Calculated properties

At the DFT (PBEsol) level, stannite Cu2ZnGeSe4 (I-42m) (+1.5% biaxial strain in the (110) plane) shows a total energy per atom referenced to zero strain of 3.514 meV/atom and an average in-plane stress (σ_xx + σ_yy)/2 (tensile > 0) of 1.754 GPa.